First-principles data

## Sc3Pd2NiSn3 (P-62m), neutral Sn-on-Pd antisite, 27-atom cell
HSE06 hybrid DFT results
density of electronic states g(E) within roughly 0.4 eV on either side of the Fermi level: 0.350 states/eV per atom

## Sn3Ge3Si (Cm), In substituting for Sn (site 5 of 6), 1 in 18
HSE06 hybrid DFT results
theoretical electronic gap between occupied and empty levels: 0.000 eV

## GeSiC3 (Cm), P_C center (site 6 of 6), 1/18 substitution
DFT-LDA results
remark: doubtful: it includes the strain energy of another functional's geometry
energy of substitution: -0.6 eV

## ZrNb5N6 (P-6m2), C_N center (site 1 of 3), 1/24 substitution
GAM results
remark: doubtful: it includes the strain energy of another functional's geometry
energy of substitution: 1.2 eV